Calculated properties

- clean TiN(100) surface, ordered monolayer of the phosphonic acid C10H6F17O3P (R-PO(OH)2 → RPO3* + H2, R = 1H,1H,2H,2H-perfluorodecyl), surface density 3.2 molecules per nm², 2 in each cell: r²SCAN+rVV10 on rev-vdW-DF2 geometries (remark: this kind of calculation missed its lab check; such changes were mostly too negative) change in work function on coating 2.97 eV
- clean Cu(111), ordered monolayer of the carboxylic acid C7HF5O2 (R-COOH → RCOO* + ½ H2, R = pentafluorophenyl), surface density 2.6 molecules per nm², 1 in each cell: r²SCAN+rVV10 on rev-vdW-DF2 geometries (remark: this kind of calculation missed its lab check; such changes were mostly too negative) change in work function on coating 0.17 eV
- TiO2(101) (anatase, clean surface), ordered monolayer of the carboxylic acid C13H26O2 (R-COOH → RCOO* + H*, R = dodecyl, H* on a surface anion), surface density 5.17 molecules per nm², 2 in each cell: optB88-vdW on rev-vdW-DF2 geometries (remark: this kind of calculation missed its lab check; such changes were mostly too negative) change in work function on coating (the step in the vacuum level, with no band bending) -1.04 eV
- bare monoclinic HfO2(001), ordered monolayer of the carboxylic acid C12H24O2 (R-COOH → RCOO* + H*, R = undecyl, H* on a surface anion), 3.79 molecules per nm², 1 per cell: optB88-vdW on rev-vdW-DF2 geometries (remark: this kind of calculation missed its lab check; such changes were mostly too negative; includes a rearrangement of the surface) change in work function on coating (the step in the vacuum level, with no band bending) -1.75 eV
- clean Ru(0001), ordered monolayer of the thiol C2H6S (R-SH → RS* + ½ H2, R = ethyl), surface density 4.54 molecules per nm², 2 in each cell: rev-vdW-DF2 (remark: this kind of calculation missed its lab check; such changes were mostly too negative) change in work function on coating -2.38 eV
- pristine α-Al2O3(0001), ordered monolayer of the thiol C10H5F17S (R-SH → RS* + H*, R = 1H,1H,2H,2H-perfluorodecyl, H* on a surface anion), surface density 2.56 molecules per nm², 1 in each cell: optB88-vdW on rev-vdW-DF2 geometries (remark: this kind of calculation missed its lab check; such changes were mostly too negative) change in work function on coating (the step in the vacuum level, with no band bending) 0.09 eV
- bare Cu2O(111), ordered monolayer of the phosphonic acid C4H11O3P (R-PO(OH)2 → RPO3H* + H*, R = butyl, H* on a surface anion), 3.23 molecules per nm², 1 per cell: BEEF-vdW on rev-vdW-DF2 geometries (remark: this kind of calculation missed its lab check; such changes were mostly too negative; a non-stoichiometric surface may be more stable; includes a rearrangement of the surface) change in work function on coating (the step in the vacuum level, with no band bending) -0.77 eV
- bare Mo(110), ordered monolayer of the amine C18H39N (R-NH2 → RNH2*, R = octadecyl), 3.58 molecules per nm², 1 per cell: rev-vdW-DF2 (remark: this kind of calculation missed its lab check; such changes were mostly too negative) change in work function on coating -2.24 eV
- bare W(110), ordered monolayer of the phosphonic acid C10H6F17O3P (R-PO(OH)2 → RPO3H* + ½ H2, R = 1H,1H,2H,2H-perfluorodecyl), 2.83 molecules per nm², 1 per cell: optB88-vdW on rev-vdW-DF2 geometries (remark: this kind of calculation missed its lab check; such changes were mostly too negative; noisy by about 0.05 eV) change in work function on coating -1.77 eV
- H/Si(111) (1 ML, on-top sites), ordered monolayer of the alkyne C20H38 (Si-H* + R-C≡CH → Si-CH=CHR*, R = octadecyl), surface density 3.91 molecules per nm², 2 in each cell: r²SCAN+rVV10 on rev-vdW-DF2 geometries (remark: this kind of calculation missed its lab check; such changes were mostly too negative) change in work function on coating (the step in the vacuum level, with no band bending) -1.00 eV
- hydroxylated (0001) surface of α-quartz SiO2 (geminal silanols, 9.7 OH/nm²), ordered monolayer of the aminosilane C22H49NSi (O-H* + R-SiMe2(NMe2) → O-SiMe2R* + HNMe2, R = octadecyl), surface density 2.44 molecules per nm², 2 in each cell: BEEF-vdW on rev-vdW-DF2 geometries (remark: this kind of calculation missed its lab check; such changes were mostly too negative) change in work function on coating (the step in the vacuum level, with no band bending) -0.95 eV
- unmodified ZrO2(-111) in the monoclinic phase, ordered monolayer of the thiol C8H18S (R-SH → RS* + H*, R = octyl, H* on a surface anion), surface density 4.51 molecules per nm², 2 in each cell: optB88-vdW on rev-vdW-DF2 geometries (remark: this kind of calculation missed its lab check; such changes were mostly too negative; protons moved, so the layer isn't quite the equation's product) change in work function on coating (the step in the vacuum level, with no band bending) -0.56 eV